Calculated properties

| Crystal | Case | Functional | Remark | Result |
|---|---|---|---|---|
| amorphous SiBCN with 8% H (modelled as Si28B24N54C8H10) | reaction B-C + NH3 → B-NH2 + H-C of one molecule with one B-C bond, at one 1.64 Å bond picked for a low transition state and for a low product, with the attacked B bonded to 1 N and 2 C, and the leaving C to 2 B and 2 Si at angles of 91°, 117° and 121° to the bond, before the molecule comes | r2SCAN+rVV10 | the glass is a bond-switching model | Bader charge on the attacked B atom 1.93 e; Bader effective charge of the departing C atom -2.56 e |
| gaseous SnH(OH)2 | name: hydridodihydroxotin | CCSD(T)//ωB97X-D3(BJ) | not checked against measurements | ionisation energy (vertical) 8.57 eV; IE_ad 7.63 eV; EA (vertical) 1.74 eV; adiabatic electron affinity 2.43 eV; vertical photodetachment energy of the anion 3.17 eV |